First-principles data

| Crystal | Space group | System | Theory | Result |
|---|---|---|---|---|
| tetragonal MgCd₂ZnSe₄ | I-4 | (001) surface, top layer half a plane of CdZn, then 2 Se, from the bulk band edges | HSE06 | electron affinity (EA) 4.52 eV |
| C12H12CdI2N6 | P-1 | (001) surface, ending in I over Cd and, on the other side, ending in H over CN | r²SCAN+rVV10 | mean surface energy γ 0.25 J m-2; E_SS − E_V (filled surface states) 0.36 eV; mean direction-averaged surface stress (tensile positive) 0.1 N/m |
| Li2Ti6O13 | C2/m | interstitial O | r²SCAN with HSE06 band edges | number of unpaired electrons in the +3 charge state 1; number of unpaired electrons in the +2 charge state 0.00; number of unpaired electrons in the +1 charge state 1; number of unpaired electrons in the 0 charge state 0.00; number of unpaired electrons in the -2 charge state 0.00 |
| monoclinic C₁₅H₁₀CdO₆ | P2/c | V_C defect, site 4g at 0.24 0.37 0.13, in equilibrium with the phases into which the crystal would decompose | r²SCAN+rVV10 with HSE06 band edges | formation energy at the VBM for charge state +1 0.69 eV; formation energy at the VBM for charge state 0 0.71 eV |